At the HSE level, CaCu4In (F-43m) (remark: without LO-TO splitting) shows a highest zone-center phonon of 233 cm⁻¹.
At the r²SCAN level, Mg$_{2}$Ti$_{2}$Zr (No. 139) shows a density of 3.843 g/cm³, a mean distance to the nearest neighbour of 3.042 Å, a lattice constant a of 3.067 Å, a lattice constant c of 21.64 Å and a mean distance from the Ti site to its 12 nearest neighbours of 3.053 Å.
At the GGA-PBEsol level, Ba3SnS4 (Pmm2) (at 6 GPa) shows a lowest optical phonon at the zone centre (negative if imaginary) of 30.36 cm⁻¹, a mean electronic relative permittivity of 8.126 and a long-wavelength refractive index (mean over directions) of 2.851.
According to DFT-LDA, Na$_{2}$LaBiS$_{4}$ (No. 10) has a calculated band gap of 1.74 eV.
According to r²SCAN, ordered HgS$_{0.5}$Se$_{0.5}$ (No. 122) has a lowest optical phonon at the zone centre (negative if imaginary) of 14.78 cm⁻¹.
According to HSE06+D3(BJ), AsSe$_{4}$SF (No. 1) (remark: doubtful: the cell and its end members may not have kept one structure) has an energy of mixing from AsS5F and AsSe5F in the P1 structure of 17.13 meV/atom.
At the r²SCAN+D3(BJ) level, ordered Zr$_{0.75}$Ti$_{0.25}$Se$_{0.5}$Te$_{1.5}$ (No. 10) ((001) plane strained biaxially by -1%) shows a lattice constant a of 9.327 Å, a lattice constant b of 3.844 Å, a lattice constant c of 9.531 Å, a density of 6.052 g/cm³, a mean distance to the nearest neighbour of 2.754 Å and a shortest distance from Se to its first shell of neighbours of 2.668 Å.
At the HISS level, Zn$_{2}$TiO$_{4}$ (No. 74) shows a calculated smallest direct gap of 4.274 eV. Measurements on Zn2TiO4 (cubic inverse spinel, Fd-3m) find an optical gap of 3.56 eV (direct Tauc plot, phase assigned within multiphase powder, diffuse reflectance Tauc plot).